{"compound": "bare RuAl(110)", "system": "Si atom (bonded to 3 H and N) of intact adsorbed SiH3(NMe2), coverage 1.00 per nm²", "method": "PBEsol ΔSCF on r2SCAN+rVV10 geometries", "remark": "not checked against measurements; at best metastable, as a reacted form is lower", "core-level Si 2p3/2 binding-energy shift (relative to Si bonded to 3 H and N in gaseous SiH3(NMe2), after adding the adsorbate-free surface's work function) [eV]": -0.77}
{"compound": "(2×2)-O/Ru(0001) (0.25 ML, hcp hollow)", "system": "Si atom (in C6H18N3Si; bonded to 3 N, and to O of the surface) of reacted SiH(NMe2)3 (split into C6H18N3Si (on O) and H (on Ru)), surface concentration Γ = 0.99 nm⁻²", "method": "r2SCAN ΔSCF on r2SCAN+rVV10 geometries", "remark": "not checked against measurements; other products may be lower", "core-level Si 2p3/2 binding-energy shift (relative to Si bonded to H and 3 N in gaseous SiH(NMe2)3, after adding the adsorbate-free surface's work function) [eV]": 0.77, "initial-state part of the Si 2p3/2 shift (relative to Si bonded to H and 3 N in gaseous SiH(NMe2)3, after adding the adsorbate-free surface's work function) [eV]": 2.54, "final-state (screening) part of the Si 2p3/2 shift (relative to Si bonded to H and 3 N in gaseous SiH(NMe2)3, after adding the adsorbate-free surface's work function) [eV]": -1.77}
{"compound": "Ir(111) slab with a p(2×2) array of O adatoms in threefold fcc positions (¼ monolayer)", "system": "Si atom (in H4NSi3; bonded to 2 H and N, and to 2 Ir of the surface) of reacted trisilylamine (split into H4NSi3 (on Ir and O) and 5 × H (on Ir)), surface concentration Γ = 0.98 nm⁻²", "method": "r2SCAN ΔSCF on r2SCAN+rVV10 geometries", "remark": "not checked against measurements; other products may be lower", "core-level Si 2p3/2 binding-energy shift (relative to Si bonded to 3 H and N in gaseous SiH3(NSi2H6), after adding the adsorbate-free surface's work function) [eV]": -1.46, "initial-state part of the Si 2p3/2 shift (relative to Si bonded to 3 H and N in gaseous SiH3(NSi2H6), after adding the adsorbate-free surface's work function) [eV]": 1.41, "final-state (screening) part of the Si 2p3/2 shift (relative to Si bonded to 3 H and N in gaseous SiH3(NSi2H6), after adding the adsorbate-free surface's work function) [eV]": -2.87}
{"compound": "bare (0001) surface of α-Al2O3", "system": "Si atom (bonded to 2 H and 2 Cl) of intact adsorbed SiH2Cl2, surface concentration Γ = 0.73 nm⁻²", "method": "PBEsol ΔSCF on r2SCAN+rVV10 geometries", "remark": "not checked against measurements; at best metastable, as a reacted form is lower", "core-level Si 2p3/2 binding-energy shift (relative to Si bonded to 2 H and 2 Cl in gaseous SiH2Cl2) [eV]": -0.33}
{"compound": "hydroxylated α-cristobalite SiO2(101) (single silanols, 4.9 OH/nm²)", "system": "Si atom (in a molecule with no bond to the surface; bonded to N and 3 C) of intact adsorbed SiMe3(NMe2), surface concentration Γ = 0.61 nm⁻²", "method": "HSE06 ΔSCF on r2SCAN+rVV10 geometries", "remark": "not checked against measurements", "core-level Si 2p3/2 binding-energy shift (relative to Si bonded to N and 3 C in gaseous SiMe3(NMe2)) [eV]": 0.26}
{"compound": "bare amorphous InGaZnO4", "system": "Si atom (in C6H15O3Si; bonded to 3 O, and to O of the surface) of reacted Si(OEt)4 (split into C6H15O3Si (on O and Zn) and C2H5O (on Zn)), coverage 0.86 per nm²", "method": "HSE06 ΔSCF on r2SCAN+rVV10 geometries", "remark": "not checked against measurements; one small patch, and a learned potential made the glass; other products may be lower", "core-level Si 2p3/2 binding-energy shift (relative to Si bonded to 4 O in gaseous Si(OEt)4) [eV]": 0.80}
{"compound": "unpassivated silicon (100) in the p(2×2) tilted-dimer structure", "system": "Si atom (bonded to O and 3 C) of intact adsorbed SiMe3(OMe), surface concentration Γ = 0.85 nm⁻²", "method": "PBEsol ΔSCF on r2SCAN+rVV10 geometries", "remark": "not checked against measurements; at best metastable, as a reacted form is lower", "core-level Si 2p3/2 binding-energy shift (relative to Si bonded to O and 3 C in gaseous SiMe3(OMe)) [eV]": 0.64}
{"compound": "pristine Cu(111)", "system": "Si atom (in Cl2HSi; bonded to H and 2 Cl, and to 3 Cu of the surface) of reacted SiHCl3 (split into Cl2HSi (on Cu) and Cl (on Cu)), surface concentration Γ = 1.14 nm⁻²", "method": "PBEsol ΔSCF on r2SCAN+rVV10 geometries", "remark": "not checked against measurements; other products may be lower", "core-level Si 2p3/2 binding-energy shift (relative to Si bonded to H and 3 Cl in gaseous SiHCl3, after adding the adsorbate-free surface's work function) [eV]": -3.63}
{"compound": "surface-hydroxylated m-HfO2(-111) (2.3 OH_t and 2.3 OH_br per nm²)", "system": "Si atom (bonded to H and 3 C) of intact adsorbed SiHMe3, surface concentration Γ = 0.76 nm⁻²", "method": "PBEsol ΔSCF on r2SCAN+rVV10 geometries", "remark": "not checked against measurements", "core-level Si 2p3/2 binding-energy shift (relative to Si bonded to H and 3 C in gaseous SiHMe3) [eV]": -0.27}
{"compound": "clean NiSi(010) slab (Miller indices referred to the Pnma cell with b shortest)", "system": "Si atom (in C6H18N3Si; bonded to 3 N, and to Si of the surface) of reacted SiH(NMe2)3 (split into C6H18N3Si (on Si) and H (on Ni)), surface concentration Γ = 0.89 nm⁻²", "method": "PBEsol ΔSCF on r2SCAN+rVV10 geometries", "remark": "not checked against measurements; the thin slab distorts; the surface is metastable, as it has a lower form; other products may be lower", "core-level Si 2p3/2 binding-energy shift (relative to Si bonded to H and 3 N in gaseous SiH(NMe2)3, after adding the adsorbate-free surface's work function) [eV]": 0.05}
{"compound": "pristine Mo(110)", "system": "Si atom (bonded to 3 H and N, and to 3 Mo of the surface) of intact adsorbed SiH3(NiPr2), surface concentration Γ = 0.89 nm⁻²", "method": "r2SCAN ΔSCF on r2SCAN+rVV10 geometries", "remark": "not checked against measurements; at best metastable, as a reacted form is lower", "core-level Si 2p3/2 binding-energy shift (relative to Si bonded to 3 H and N in gaseous SiH3(NiPr2), after adding the adsorbate-free surface's work function) [eV]": -1.40, "initial-state part of the Si 2p3/2 shift (relative to Si bonded to 3 H and N in gaseous SiH3(NiPr2), after adding the adsorbate-free surface's work function) [eV]": 1.59, "final-state (screening) part of the Si 2p3/2 shift (relative to Si bonded to 3 H and N in gaseous SiH3(NiPr2), after adding the adsorbate-free surface's work function) [eV]": -2.99}
{"compound": "bare β-Si3N4(0001)", "system": "Si atom (in SiH3; bonded to 3 H, and to N of the surface) of reacted SiH4 (split into SiH3 (on N and Si) and H (on Si)), coverage 0.67 per nm²", "method": "r2SCAN ΔSCF on r2SCAN+rVV10 geometries", "remark": "not checked against measurements; the surface is metastable, as it has a lower form; other products may be lower", "core-level Si 2p3/2 binding-energy shift (relative to Si bonded to 4 H in gaseous SiH4) [eV]": 0.39, "initial-state part of the Si 2p3/2 shift (relative to Si bonded to 4 H in gaseous SiH4) [eV]": 2.36, "final-state (screening) part of the Si 2p3/2 shift (relative to Si bonded to 4 H in gaseous SiH4) [eV]": -1.97}